First-principles data

Q: What does r²SCAN give for In2 Ni1 (I4/mmm)?
A: The shear modulus of elasticity is 50 GPa and the elastic modulus is 127 GPa.

Q: What does r²SCAN+rVV10 give for O6 Sb1 Ti1 Y1 (P312)?
A: The shear modulus of elasticity is 76 GPa and the elastic modulus is 198 GPa.

Q: What does r²SCAN+rVV10 give for Li1 O4 Sc3 (Pm-3m)?
A: The shear modulus of elasticity is 126 GPa and the elastic modulus is 309 GPa.

Task: estimate the r²SCAN+rVV10 result for Ga2 Si1 Te1 (I-42d).
Answer: shear modulus of elasticity 36 GPa and elastic modulus 89 GPa

Task: estimate the r²SCAN result for Be3 Co1 (Fm-3m).
Answer: shear modulus of elasticity 93 GPa and elastic modulus 233 GPa

Task: estimate the r²SCAN result for C4 Na2 O8 Pb1 (C2/c).
Answer: shear modulus of elasticity 17 GPa and elastic modulus 44 GPa

Q: What does r²SCAN+rVV10 give for La5 Sb3 (P6_3/mcm)?
A: The shear modulus of elasticity is 31 GPa and the elastic modulus is 79 GPa.

Task: estimate the r²SCAN result for Hf1 Ir1 Zr1 (Fmmm).
Answer: shear modulus of elasticity 40 GPa and elastic modulus 110 GPa

Task: estimate the r²SCAN result for Ba3 Hf2 Se7 (I4/mmm).
Answer: shear modulus of elasticity 28 GPa and elastic modulus 73 GPa

Q: What does r²SCAN+rVV10 give for Bi2 Fe1 Tb6 (P-62m)?
A: The shear modulus of elasticity is 31 GPa and the elastic modulus is 79 GPa.

Q: What does r²SCAN give for KNaZnP2O7 (P21/c)?
A: The shear modulus of elasticity is 20 GPa and the elastic modulus is 53 GPa.

Q: What does r²SCAN give for Mo4 Nb5 (I4/mmm)?
A: The shear modulus of elasticity is 80 GPa and the elastic modulus is 214 GPa.

Task: estimate the r²SCAN result for Y3Cu2Ga (Cmcm).
Answer: shear modulus of elasticity 21 GPa and elastic modulus 56 GPa

Q: What does r²SCAN+rVV10 give for monoclinic germanium monoarsenide?
A: The shear modulus of elasticity is 25 GPa and the elastic modulus is 60 GPa.

Task: estimate the r²SCAN result for Al1 Bi1 O2 (P6_3/mmc).
Answer: shear modulus of elasticity 48 GPa and elastic modulus 130 GPa

Q: What does r²SCAN+rVV10 give for F6 Mg1 Pb1 (R-3)?
A: The shear modulus of elasticity is 28 GPa and the elastic modulus is 66 GPa.

Q: What does r²SCAN give for Ga1 Mg1 Ru1 (Cmcm)?
A: The shear modulus of elasticity is 57 GPa and the elastic modulus is 136 GPa.

Task: estimate the r²SCAN result for TmFe4Ge2 (P42/mnm).
Answer: shear modulus of elasticity 29 GPa and elastic modulus 81 GPa

Q: What does r²SCAN give for Li4F3 (R-3m)?
A: The shear modulus of elasticity is 26 GPa and the elastic modulus is 66 GPa.

Q: What does r²SCAN give for L12 Ni3In?
A: The shear modulus of elasticity is 77 GPa and the elastic modulus is 201 GPa.

Task: estimate the r²SCAN result for In1 Lu3 N2 (P6_3/mmc).
Answer: shear modulus of elasticity 86 GPa and elastic modulus 208 GPa

Task: estimate the r²SCAN+U result for La11 O26 V4 (P1).
Answer: shear modulus of elasticity 41 GPa and elastic modulus 108 GPa

Task: estimate the r²SCAN result for Bi1 Y2 (I4/mmm).
Answer: shear modulus of elasticity 32 GPa and elastic modulus 79 GPa

Q: What does r²SCAN+rVV10 give for barium diazide (P2_1/m)?
A: The shear modulus of elasticity is 12 GPa and the elastic modulus is 32 GPa.

Task: estimate the r²SCAN+rVV10 result for Ir1 La1 Mg3 (P2_1/m).
Answer: shear modulus of elasticity 21 GPa and elastic modulus 55 GPa

Q: What does r²SCAN give for C1 Ir1 V2 (P6_3/mmc)?
A: The shear modulus of elasticity is 160 GPa and the elastic modulus is 405 GPa.

Q: What does r²SCAN+rVV10 give for Tl3NbSe4 (I-43m)?
A: The shear modulus of elasticity is 8 GPa and the elastic modulus is 21 GPa.

Task: estimate the r²SCAN result for Bi1 Cu1 Te2 (Pnma).
Answer: shear modulus of elasticity 18 GPa and elastic modulus 46 GPa

Q: What does r²SCAN+U+rVV10 give for perovskite calcium manganese oxide (Pnma)?
A: The shear modulus of elasticity is 116 GPa and the elastic modulus is 292 GPa.

Q: What does r²SCAN+rVV10 give for Ag3 P2 S8 Y1 (C2/c)?
A: The shear modulus of elasticity is 12 GPa and the elastic modulus is 33 GPa.

Task: estimate the r²SCAN+rVV10 result for Bi6 O12 W1 (R-3).
Answer: shear modulus of elasticity 28 GPa and elastic modulus 75 GPa

Task: estimate the r²SCAN+rVV10 result for HfSnO4 (P2/c).
Answer: shear modulus of elasticity 87 GPa and elastic modulus 228 GPa